decomposition step of surface-bound cyclic CH(O)CHCHCH$_2$CHCH to cyclic CH(O)CHCHCHCHCH plus adsorbed H on Rh(100) | rev-vdW-DF2 | C-H distance in the transition state (breaking bond) 1.62 Å | magnitude of the transition state's imaginary frequency (rigid slab) 798 cm-1 | net Bader charge on the adsorbate in the transition state -0.60 e | zero-point correction to the forward barrier -0.17 eV
CH$_3$CH(CH$_3$)OH(ads) → CH$_3$C(CH$_3$)OH(ads) + H(ads) on Mo(110) at a Cl precoverage of 8.0 nm⁻², 1.12 nm² surface supercell | rev-vdW-DF2 (remark: the layer rearranges into a higher form than its reference, and a lower one may exist; the barrier may be too low, as DFT didn't follow the whole path) | C-H distance in the transition state (breaking bond) 1.86 Å | magnitude of the transition state's imaginary frequency (rigid slab) 601 cm-1 | net Bader charge on the adsorbate in the transition state 0.08 e | zero-point correction to the forward barrier -0.21 eV
reaction Ir(MeCp)(cod)* + O* → Ir(cyclo[CCH2CH2CHCHCH2CH2CH])(MeCp)* + OH* on Ir(111) precovered with 7.4 O per nm², 1.61 nm² cell, cod: 1,5-cyclooctadiene | rev-vdW-DF2 | C-H distance in the transition state (breaking bond) 1.43 Å | H-O distance in the transition state (forming bond) 1.15 Å | magnitude of the transition state's imaginary frequency (rigid slab) 806 cm-1 | net Bader charge on the adsorbate in the transition state 0.10 e | zero-point correction to the forward barrier -0.15 eV